DFT results

With DFT-PBEsol, we obtain for the band of the O-H stretch of weakly hydrogen-bonded OH bonded to Si (the lower in wavenumber of 2 such; 3 modes per cell) at the reacting site before the step O-SiMe3* + AlCl3 → O-AlCl2* + SiMe3Cl (earlier: SiMe3(NMe2) binds at O-H and loses NMe2 as HNMe2) on low-cristobalite SiO2(101) (single-silanol coverage: 4.9 nm⁻²) (1.6 nm² cell) (remark: not checked against measurements) an IR intensity per cell with the field normal to the surface of 42 km/mol.